We ran MS-PBEl on Ga2PSb (P-4m2) and found that its formation energy referenced to the F-43m phases of GaP and GaSb is 76.63 meV/atom.
We ran r²SCAN on Ga4SbP3 (P-43m) and found that its formation energy referenced to the F-43m phases of GaP and GaSb is 65.74 meV/atom.